Simulation summary

[r²SCAN] monoclinic KHf8C2N8 (#10), He interstitial: ΔM_tot of the cell on adding one He atom = 0.00 Bohr magnetons